First-principles data

Task: estimate the DD-PBE0 on HSE06 geometries result for F on O's site in theta-Al2O3 [C2/m] (charge 0, spin 1/2, on the O site with 3 Al at a mean 1.79 Å, about Cs symmetry, nucleus: Al with 1 F at 1.81 Å and 5 O at 1.82 to 2.00 Å, 3.51 Å from the atom with the most spin) (remark: this charge is never the stable one; the isotropic part lacks core polarization).
Answer: isotropic component of the aluminum-27 hyperfine interaction 36.5 MHz and ²⁷Al anisotropic hyperfine constant b (A∥ = a + 2b) 2.30 MHz

Q: What does binary-encounter-Bethe (BEB) theory on Hartree-Fock orbitals with an ωB97M-V threshold give for gaseous AlCl2Br (name: bromodichloroaluminium) (remark: not checked against measurements)?
A: The total electron-impact ionization cross section at 12 eV is 0.0904 Å², the total electron-impact ionization cross section at 15 eV is 1.43 Å², the total electron-impact ionization cross section at 20 eV is 4.70 Å², the total electron-impact ionization cross section at 30 eV is 8.72 Å², the total electron-impact ionization cross section at 50 eV is 11.7 Å² and the total electron-impact ionization cross section at 70 eV is 12.1 Å².